Computed values

crystal  space group  case  method  electronic density of states near the Fermi level (within about 0.4 eV) [states/eV per atom]
Ge2 Ti1 W1  Pmm2, orthorhombic  Ga-on-Ge substitution (next to 6 Ge, 2 Ti and 4 W), doped with 6.25% gallium  r²SCAN  0.420
Al4 Ir2 Mo1 Ru2  P3m1, trigonal  neutral Al vacancy (next to 1 Ir, 3 Mo and 6 Ru), simulation box of 36 atoms  r²SCAN  0.588
Si3 Ta2 Ti3  Ama2, orthorhombic  As-on-Si substitution (site 3 of 3), 1 of 12 replaced  r²SCAN  0.714
Hf4 Ir1 Si8 Ti2 Zr1  Pm, monoclinic  -  optB88-vdW  0.439
Co1 Pt1 Si2  Pmn2<sub>1</sub>, orthorhombic  -  PBEsol  0.254
Al3 C3 In1  P-6m2, hexagonal  neutral Al on the In site, simulation box of 28 atoms  LAK  0.140
Ti1 W1  Pm-3m, cubic  -  PBEsol  1.432
Ti<sub>3</sub>C<sub>2</sub>Si MAX phase  -  neutral Si vacancy, simulation box of 48 atoms  PBEsol  0.351